Simulation summary

Within PBEsol on HSE06 geometries, a complex of gallium-site boron and a vacancy on the gallium sublattice in GaN (charge 0, spin 3/2, about C1 symmetry, nucleus: Ga with 4 N at 1.93 to 1.99 Å, 1.99 Å from the atom with the most spin) (remark: the isotropic part lacks core polarization) is found to have an isotropic ⁶⁹Ga hyperfine coupling a of -28.6 MHz and an axial ⁶⁹Ga hyperfine coupling b (A∥ = a + 2b) of -0.41 MHz.